Computed values

Calculations on the electron-induced dipolar dissociation of gaseous RhCl(NH2) into Cl⁻ and Rh(NH2)⁺ with PBE0-D3(BJ)//ωB97X-D3(BJ) (remark: not checked against measurements; a ground state's spin is unsure) yield an E_th (thermochemical, 0 K) of 7.33 eV.

With B2GP-PLYP-D3(BJ)//ωB97X-D3(BJ), we obtain for the gas-phase dissociative ionization e⁻ + InCl2(dmp) → InCl(dmp) + Cl⁺ + 2 e⁻ (dmp: 3-dimethylaminopropyl) (remark: not checked against measurements) an E_th (thermochemical, 0 K) of 17.09 eV.

With PBE0-D3(BJ)//ωB97X-D3(BJ), we obtain for the gas-phase ion-pair formation e⁻ + AlMe3(thf) → AlMe3⁻ + THF⁺ + e⁻ (thf: tetrahydrofuran) (remark: not checked against measurements) an E_th (thermochemical, 0 K) of 9.98 eV.

With B2GP-PLYP-D3(BJ)//ωB97X-D3(BJ), we obtain for the gas-phase dissociative ionization e⁻ + BF3(PMe3) → BF3 + PMe3⁺ + 2 e⁻ (remark: not checked against measurements) an E_th (thermochemical, 0 K) of 8.35 eV.

With ωB97M-V//ωB97X-D3(BJ), we obtain for the gas-phase dissociative electron attachment e⁻ + HCOOMe → CH3OCO⁻ + H (parent molecule: methyl formate) (remark: not checked against measurements) an E_th (thermochemical, 0 K) of 2.85 eV.

With CCSD(T)//ωB97X-D3(BJ), we obtain for the gas-phase dissociative ionization e⁻ + SeMe(NHMe) → SeMe⁺ + NHMe + 2 e⁻ (remark: not checked against measurements) an E_th (thermochemical, 0 K) of 11.11 eV.

Calculations on the gas-phase ion-pair formation e⁻ + SiHFClBr → SiHFBr⁺ + Cl⁻ + e⁻ with ωB97M-V//ωB97X-D3(BJ) (remark: not checked against measurements) yield an E_th (thermochemical, 0 K) of 9.11 eV.

With CCSD(T)//ωB97X-D3(BJ), we obtain for the gas-phase ion-pair formation e⁻ + AlBr3(NHMe2) → AlBr3⁻ + HNMe2⁺ + e⁻ (remark: not checked against measurements) an E_th (thermochemical, 0 K) of 8.64 eV.

Calculations on the appearance of Cl⁺ from gaseous SbCl2I under electron impact (co-products: SbClI + 2 e⁻) with r²SCAN-D4//ωB97X-D3(BJ) (remark: not checked against measurements) yield an E_th (thermochemical, 0 K) of 16.31 eV.

Calculations on the gas-phase dissociative ionization e⁻ + MoMe → Mo⁺ + CH3 + 2 e⁻ with PBE0-D3(BJ)//ωB97X-D3(BJ) (remark: not checked against measurements) yield an E_th (thermochemical, 0 K) of 9.24 eV.

With B2GP-PLYP-D3(BJ)//ωB97X-D3(BJ), we obtain for the gas-phase ion-pair formation e⁻ + SiF4(py) → SiF3(py)⁺ + F⁻ + e⁻ (py: pyridine) (remark: not checked against measurements) an E_th (thermochemical, 0 K) of 8.03 eV.

With PBE0-D3(BJ)//ωB97X-D3(BJ), we obtain for the production of OH⁻ plus MoO by dissociative attachment of a free electron to vapor-phase MoO(OH) (remark: not checked against measurements) an E_th (thermochemical, 0 K) of 3.24 eV.

With ωB97M-V//ωB97X-D3(BJ), we obtain for the electron-attachment-induced dissociation of vapor-phase CF3CH=CF2 into CF3CHCF⁻ and neutral F (parent molecule: 1,1,3,3,3-pentafluoropropene) (remark: not checked against measurements) an E_th (thermochemical, 0 K) of 3.08 eV.

Calculations on the gas-phase ion-pair formation e⁻ + SnCl2(OiPr) → SnCl2⁻ + OiPr⁺ (rearranged) + e⁻ with r²SCAN-D4//ωB97X-D3(BJ) (remark: not checked against measurements) yield an E_th (thermochemical, 0 K) of 5.47 eV.

Calculations on gas-phase H⁺ formation via e⁻ + MnH → Mn + H⁺ + 2e⁻ with r²SCAN-D4//ωB97X-D3(BJ) (remark: not checked against measurements; a ground state's spin is unsure) yield an E_th (thermochemical, 0 K) of 15.63 eV.

Calculations on H-atom loss on electron ionization of gaseous SbH2(NH2) (products: SbH(NH2)⁺ + H + 2 e⁻) with PBE0-D3(BJ)//ωB97X-D3(BJ) (remark: not checked against measurements) yield an E_th (thermochemical, 0 K) of 9.88 eV.

Calculations on the gas-phase dissociative ionization e⁻ + InMe(OH) → In(OH)⁺ + CH3 + 2 e⁻ with CCSD(T)//ωB97X-D3(BJ) (remark: not checked against measurements) yield an E_th (thermochemical, 0 K) of 9.75 eV.

Calculations on the appearance of F⁺ from gaseous PdF4 under electron impact (co-products: PdF3 + 2 e⁻) with r²SCAN-D4//ωB97X-D3(BJ) (remark: not checked against measurements) yield an E_th (thermochemical, 0 K) of 19.75 eV.

Calculations on the gas-phase dissociative ionization e⁻ + HfEtCl2 → HfCl2⁺ + C2H5 + 2 e⁻ with CCSD(T)//ωB97X-D3(BJ) (remark: not checked against measurements) yield an E_th (thermochemical, 0 K) of 10.44 eV.

Calculations on the gas-phase dissociative ionization e⁻ + BHI2 → BI2 + H⁺ + 2 e⁻ with ωB97M-V//ωB97X-D3(BJ) (remark: not checked against measurements) yield an E_th (thermochemical, 0 K) of 17.83 eV.

With PBE0-D3(BJ)//ωB97X-D3(BJ), we obtain for the gas-phase dissociative electron attachment e⁻ + SbMe2(NCO) → SbMe2 + NCO⁻ (remark: not checked against measurements) an E_th (thermochemical, 0 K) of 0.08 eV.

Calculations on the gas-phase ion-pair formation e⁻ + Mo(EtCp)(CO)2 → Mo(EtCp)(CO)⁻ + CO⁺ + e⁻ with PBE0-D3(BJ)//ωB97X-D3(BJ) (remark: not checked against measurements; a ground state's spin is unsure) yield an E_th (thermochemical, 0 K) of 15.43 eV.

With ωB97M-V//ωB97X-D3(BJ), we obtain for the dissociative attachment of a free electron to InFI (gas phase, products InI⁻ and F) (remark: not checked against measurements) an E_th (thermochemical, 0 K) of 2.22 eV.

Calculations on the production of NCO⁻ plus AlCl2 by dissociative attachment of a free electron to vapor-phase AlCl2(NCO) with r²SCAN-D4//ωB97X-D3(BJ) (remark: not checked against measurements) yield an E_th (thermochemical, 0 K) of 1.64 eV.